1. 4H-SiC in P63mc, Ti on Si's site next to interstitial N, 4H polytype, charge +2, spin 1/2, on the quasi-cubic site of Si, about Cs symmetry, nucleus: C with 4 Si at 1.84 to 1.89 Å, 3.76 Å from the atom with the most spin, mean of 2 alike: r2SCAN on HSE06 geometries (remark: in a test radical the isotropic part was over 25% off the all-electron value) isotropic ¹³C hyperfine coupling constant 11.0 MHz, anisotropic ¹³C HFC A_aniso (A∥ = A_iso + 2A_aniso) 2.49 MHz